Computed values

* HfO2:In (Pca2₁, 6.25% cation-site substitution, 1.56% of O sites vacant for charge balance), zero stress, one Hf30In2O63 SQS supercell, coherent switching, oxygen moving across the cation planes, Pbcm pathway: DFT-LDA (remark: not checked against measurements) energy barrier for polarization reversal 178.5 meV per formula unit, energy of the switched state relative to the initial state, with the dopant sites unchanged 12.5 meV per formula unit, Ps along c (ΔP/2) 67.8 μC cm⁻²
* polar orthorhombic (Pca21) HfO2 with Sn on 12.5% of the cation sites, stress-free, one quasi-random Hf28Sn4O64 cell, lowest unconstrained path found for polarization reversal in 32 formula units: r²SCAN+rVV10 (remark: not checked against measurements; the saddle is unconfirmed) energy barrier for polarization reversal 46.3 meV per formula unit